Calculated properties

Task: estimate the MGGAC result for Zn2GaPN4 in Pmn21.
Answer: m_e* 0.30 m0

Task: estimate the rVV10 result for ZrGeSSe3 in Cmc21 (remark: doubtful).
Answer: m_e* 0.44 m0

Task: estimate the mTASK result for SrPb2Se3 in Immm.
Answer: m_e* 0.22 m0

Q: What does r2SCAN give for Li2HfZr3N6 in Cm (remark: doubtful)?
A: The m_e* is 0.68 m0.